DFT results

KRbCdSnCl6 (R3) | PBEsol (remark: doubtful: the cell and its end members may not have kept one structure) | ΔE_mix vs. R3̄ Rb₂CdSnCl₆ and R3̄ K₂CdSnCl₆ 0.894 meV per atom